## glassy InGaZnO4, metal atom (of those within 4 Å) whose 1s level changes most at an O vacancy (charge +2)
r²SCAN ΔSCF results
remark: not checked against measurements; a learned potential made the glass; some sites include a lasting rearrangement of the glass
1σ spread of the In 3d core-level binding-energy shift over 24 sites where that atom is In: 0.24 eV
1σ spread of the Zn 2p core-level binding-energy shift over 36 sites where that atom is Zn: 0.43 eV

## a-In–Ga–Zn–O with cation ratio In:Ga:Zn = 5:1:6, nearest metal to an H on metal at an O vacancy holding one H (charge -1; with two electrons trapped on metals)
HSE06 ΔSCF on r²SCAN geometries results
remark: not checked against measurements; a learned potential made the glass; most sites may ionize in a larger cell; some sites include a lasting rearrangement of the glass; most sites are probably less stable than at charge +1
1σ spread of the In 3d core-level binding-energy shift over 8 sites where that atom is In: 0.23 eV